Simulation summary

Q: What does GGA-PBEsol give for the potassium gallium bromide K₄GaBr₅ (I4) (+3% biaxial strain parallel to (001))?
A: The energy relative to the unstrained cell is 7.055 meV/atom and the mean in-plane stress, positive in tension is 1.014 GPa.

Task: estimate the PET-MAD-S 1.6 (machine-learned potential) result for the potassium lanthanum lead fluoride KLaPbF₆ (P3).
Answer: volume 15.5 Å³ per atom

Q: What does GGA-PBEsol give for NbRuSi (P4/nmm)?
A: The volume is 15.0 Å³ per atom.

Task: estimate the HSE06 hybrid DFT result for Co5Ir (C2/m) (remark: doubtful).
Answer: volume 12.4 Å³ per atom